{"formula": "gaseous GeMe3(dmp)", "case": "name: (3-dimethylaminopropyl)trimethylgermane", "xc": "G0W0@ωB97X-D3(BJ)//ωB97X-D3(BJ)", "remark": "not checked against measurements", "binding energy of occupied level 15 (counted from the highest, with levels of like energy grouped) [eV]": 20.2, "binding energy of occupied level 16 (counted from the highest, with levels of like energy grouped) [eV]": 21.8, "binding energy of occupied level 17 (counted from the highest, with levels of like energy grouped) [eV]": 22.0, "binding energy of occupied level 18 (counted from the highest, with levels of like energy grouped) [eV]": 22.7, "binding energy of occupied level 19 (counted from the highest, with levels of like energy grouped) [eV]": 22.9, "binding energy of occupied level 20 (counted from the highest, with levels of like energy grouped) [eV]": 24.5}